Simulation summary

1. AlMo₃ (space group Pm-3n), Ca impurity, chemical potentials bounded by the elemental phases or spontaneous vacancy formation, competing compounds not considered: PBEsol on r2SCAN geometries (remark: the same calculation in r2SCAN missed its lab check; this route is in doubt) equilibrium activation energy Q for diffusion via Mo vacancies in the Mo-rich limit, measured from its lowest-energy site 6.07 eV, equilibrium activation energy for diffusion by the Mo vacancy mechanism, relative to its most stable site (Al-rich limit) 5.75 eV
2. anatase TiO2 (space group I41/amd), Co on Ti's site, net spin 1 μB at charge 0 and 2 μB at charge -1, in a metastable form at charge -1: DD-r2SCAN + one-dimensional multiphonon theory with HSE06 coupling (remark: the same atoms are lower as another defect; a lower electronic state was found; the host also self-traps holes; other routes probably dominate; such values missed their lab check badly, and real capture can be far faster) σp (direct multiphonon, 300 K, q = -1) 1.9e-17 cm²
3. interstitial H near the interfaces of the Hf₀.₅Zr₀.₅O₂/SiO₂ stack on Si(001), interface 2, first SiO₂/Hf₀.₅Zr₀.₅O₂ contact, site 1.7 Å inside a-SiO₂, coordinated by 1 O at q = +1, by 2 Hf at q = -1: HSE06 (remark: one site in one model) total spin magnetisation in charge state 0 1 μB, intrinsic atomic orbital (IAO) partial charge of H in charge state 0 0.01 e, largest atomic Hirshfeld spin population, on H, charge state 0 0.67 μB
4. step H₂O* → OH* + H* on O-precovered CsCl-type RuSi(110) (Ru/Si termination, 13.4 O nm⁻²), slab cell with a surface area of 0.97 nm²: r2SCAN+rVV10//rev-vdW-DF2 (remark: the same calculation in rev-vdW-DF2 missed its lab check on clean surfaces' barriers; the surface itself rearranges; the layer has a lower arrangement that the search missed; the layer rearranges into a higher form than its reference, and a lower one may exist; may include a further rebuilding of the surface) activation energy (Ea) relative to the adsorbed reactant state 1.08 eV
5. amorphous SiO2 with 4.1 OH per nm², Hf atom (bonded to 4 O, and to O of the surface) of intact adsorbed Hf(OEt)4, coverage 0.34 per nm²: r2SCAN ΔSCF on r2SCAN+rVV10 geometries (remark: its lab check passed, but had no case like this; one small patch, and a learned potential made the glass; the surface is metastable, as it has a lower form; its calibration, in a metal, may not carry over; at best metastable, as a reacted form is lower; less sure for a transition metal in a compound) BE(Hf 4f7/2) relative to E_vac of the surface prior to adsorption (single-line experimental calibration) 21.71 eV
6. amorphous 2:1:1 indium-gallium-zinc oxide, In atom (bonded to 7 O; 3.93 Å from the defect) at an O vacancy holding one H (charge +1; as H on metal; the missing O was bonded to 3 In and 1 Zn; nearest metals In at 2.0 Å, Zn at 2.0 Å, In at 2.3 Å, In at 2.4 Å and Ga at 3.2 Å): r²SCAN (remark: not checked against measurements; a learned potential made the glass; without the cell's charged background, about 0.2 eV higher per unit of positive charge; with the core hole its sign may differ) initial-state ΔBE(In 1s) vs. the In mean in the defect-free film 0.31 eV, initial-state In 1s core-level binding energy shift relative to the same atom in the defect-free structure 0.17 eV
7. S substitution for Al at the Al-terminated θ-CuAl₂(001) ∥ N-terminated WC-type TaN(0001) CSL interface, one solute per 1.08 nm² of interface, lattice-matched at 3:15 surface cells with a 15° twist, mismatch strain of 0.1% and -3.7% taken up by TaN: r²SCAN (remark: this method missed its lab check; an idealized interface, with no sites tried inside the TaN; the fracture surfaces are metastable; may depend strongly on the coverage; the conductor would break within itself first) Rice-Wang change in cleavage work per impurity atom (negative when embrittling), impurity left on the CuAl₂ side of the cleaved interface -1.52 eV, segregation-induced change in W_sep per unit area (solute staying on the CuAl₂ fracture surface) -0.23 J/m²
8. monoclinic HfO2 (space group P21/c), Nb on Hf's site next to a vacancy of O, charge +2, spin 1/2, on the O site with 3 Hf at a mean 2.08 Å, about C1 symmetry, nucleus: Hf with 7 O at 2.04 to 2.27 Å, 3.42 Å from the atom with the most spin: PBEsol on HSE06 geometries local spin population from Voronoi analysis 0.004 electrons
9. bixbyite indium sesquioxide, Ga-on-In substitution neighboring a C-on-O substitution (GaIn–CO), ground-state configuration in each charge state: r²SCAN (remark: not checked against measurements) minimum eigenvalue of the elastic dipole tensor P(q = +2), electron chemical potential at the VBM (positive for a defect that expands the host) 9.6 eV, intermediate principal value of the elastic dipole tensor (positive = expansive) for charge state +2, Fermi level at the VBM 14.5 eV, most positive principal value of the elastic dipole tensor for charge state +2, Fermi level pinned at the VBM (positive for an expansive defect) 24.6 eV
10. the reaction SiH2Cl2* → SiH2Cl* + Cl* on Ni/Si-terminated NiSi(111) precovered with 8.6 CO per nm², 1.16 nm² cell: optB88-vdW//rev-vdW-DF2 (remark: not checked against measurements; the surface itself rearranges; the layer rearranges into a higher form than its reference, and a lower one may exist) energy of reaction with all species adsorbed separately -0.19 eV
11. C₂H₄ on the clean wurtzite ZnO(10-10) surface, not dissociated, surface concentration 0.75E14 cm-2: r2SCAN+rVV10 adsorption energy (negative if bound) -0.86 eV
12. bare Ir(111) surface, band of the antisymmetric Si-C stretch of CH3 bonded to Si (mixed with the rock of CH3 bonded to Si; 2 modes per cell) at the reacting site before the step Cl* + SiMe3* → SiMe3Cl (earlier: SiMe3Cl dissociates at its bond to Cl), 1.0 nm² per periodic cell: r2SCAN+rVV10 (remark: not checked against measurements) surface-normal component of the infrared intensity per cell 0.0 km/mol
13. the gas-phase ligand exchange Cu(dmap)2 + SiH2Cl2 → CuH(dmap) + SiHCl2OCH(CH2N(CH3)2)(CH3), dmap: 1-dimethylamino-2-propoxide: r2SCAN-D4//ωB97X-D3(BJ) (remark: not checked against measurements) ΔH_rxn at 298 K 21.0 kJ mol⁻¹
14. amorphous In-Ga-O with In:Ga = 1:5, In atom (with a share of the trapped electrons; neighbours O at 2.15, 2.16, 2.19 and 2.27 Å; nearest metal Ga at 2.65 Å; 1.77 Å from the defect) at an O vacancy holding one H (charge -1; as H on metal; the missing O was bonded to 1 In and 2 Ga; nearest metals Ga at 1.7 Å, In at 1.8 Å, Ga at 2.2 Å, Ga at 3.2 Å and Ga at 3.3 Å): r²SCAN (remark: a learned potential made the glass; metals trap two of the electrons, and in HSE06 such forms are almost never as stable as charge +1) change in s-orbital occupation in the atomic sphere relative to the same atom in the defect-free structure 0.13
15. amorphous 1:3:6 indium-gallium-zinc oxide, Zn atom (bonded to 4 O at 1.88 to 2.10 Å), no defects, quench #6: HSE06 on r2SCAN geometries (remark: such values missed their lab check; a learned potential made the glass) electric quadrupole interaction constant C_Q(⁶⁷Zn) -26.4 MHz
16. tetragonal (P42/nmc) ZrO2 with Mg on 6.25% of the cation sites and Nb on 12.5% of the cation sites, stress-free, one quasi-random Zr26Nb4Mg2O64 cell: LDA (remark: the same calculation in r2SCAN+rVV10 missed its lab check) tr(ε^S)/3 (static, relative) 48.2, lowest eigenvalue of the clamped static dielectric tensor 20.3, intermediate principal low-frequency dielectric constant at constant strain, ionic plus electronic 57.3, largest principal static dielectric constant at fixed strain 67.0